Calculated properties

r²SCAN+rVV10 predicts that hafnium on the tantalum site (Hf_Ta) (6-fold site) in VTa2N3 (P-6) (8.33% Hf doping) has a DOS within ~0.4 eV of EF of 0.173 states/eV per atom.
PBEsol predicts that a neutral vacancy on the platinum sublattice (V_Pt) (site 5 of 7) in PdPt7GeSi7 (Pm) (32-atom cell, μi = μi(pure element)) has an energy of formation of 1.77 eV.
vdW-DF2 gives the (001) surface of TaSTe (I-4m2) (5.2 Å film) a WF of 4.92 eV.
MACE-MPA-0 (machine-learned potential) gives In2Cu3Ag3 (Pmm2) (remark: doubtful: it relaxed to a cell whose proportions differ from the given one's by over 8%) a bulk modulus of 56 GPa.
r2SCAN predicts that the (100) surface plane of tungsten digermanide (I4/mmm) (6.6 Å thick layer) has a mean distance to the closest neighbouring atom of 2.620 Å, a film thickness measured between the outermost atomic centers of 5.133 Å and a minimum distance between any two atoms of 2.579 Å.
PBE predicts that bromine on the tellurium site (Br_Te) in a sheet of gallium telluride (site fraction 1/18) has an energy of substitution of 0.37 eV.
r²SCAN+D3(BJ) predicts that the (110) surface plane of cubic boron arsenide (F-43m) (15.3 Å thick layer) has a conduction band minimum below the vacuum level of 4.73 eV.
PBE+D3(BJ) gives a 2D sheet of BiSbSe2Te (R-3m) (1L) an ionization potential of 5.58 eV.
PBE predicts that Al3GaTi4 (Pmmm) has a mean atomic volume of 16.1 Å^3/atom.
r²SCAN+D3(BJ) predicts that PtHfS4 (C2/m) has a shear modulus (VRH average) of 19.53 GPa, a VRH Young's modulus of 49.92 GPa and a ν_VRH of 0.278.
PET-MAD-S 1.6 (machine-learned potential) gives PtRhRu2 (Pmm2) an E_form of 0.07 eV per atom.
PBE gives a neutral titanium antisite on the vanadium site (Ti_V) in V2Ti3Si3 (P63/mcm) (32-atom supercell) a DOS within ~0.4 eV of EF of 0.669 states/eV per atom.
SevenNet-0 (machine-learned potential) predicts that SnAlInGeO6 (R3) has a mean atomic volume of 12.0 Å^3/atom.
PBE gives N substituting for O (next to 2 Nb) in ZrNbO4 (P-4m2) (1 in 16) (remark: doubtful) a DOS within ~0.4 eV of EF of 0.412 states/eV per atom.
r2SCAN gives a 2D sheet of FeMgClI2Br (remark: doubtful) an E_mix (reference: MgFeClBr3 and MgFeClI3 sheets of the same type) of -8.025 meV atom⁻¹.
MACE-MPA-0 (machine-learned potential) predicts that TiZr2Si3O12 (P2) has a polycrystalline transverse sound velocity of 2.637 km s⁻¹ and a Debye temperature (elastic) of 347.8 K.
r2SCAN gives the (001) surface plane of CdSb-type zinc monoarsenide (3.8 Å thick layer) (remark: doubtful: it includes the strain energy of another functional's geometry) a γ_surf of 0.56 J/m2.
LDA predicts that Sb4SSe3Te2 (Cm) (remark: doubtful) has an electron effective mass of 0.53 m_0.
PBE predicts that Ga5Mo2 (P4/mbm) has a unit-cell parameter a of 9.132 Å, a length of lattice vector c of 2.738 Å, a calculated density of 7.864 g/cm3, a mean distance to the closest neighbouring atom of 2.701 Å and a minimum distance between any two atoms of 2.691 Å.
PBE predicts that CoPdNi (P3m1) has a mean atomic volume of 12.6 Å^3/atom.
LDA gives the (110) surface of Fe2NiNO (I4mm) (5.9 Å film) (remark: doubtful: it includes the strain energy of another functional's geometry) a γ_surf of 1.47 J/m2.
PBE predicts that a 2D sheet of ZrSSe (P63mc) (thickness of 2 layers) (remark: doubtful) has an ionization potential of 6.10 eV.
rigid-ion Morse (force field) predicts that SnGe2O6 (C2) has a Debye temperature (elastic) of 236.0 K.
vdW-DF-C09 gives Al4NiPtCo2 (Amm2) (remark: doubtful: it relaxed to a cell whose proportions differ from the given one's by over 8%) a net magnetic moment μ of 0.04 μ_B/atom.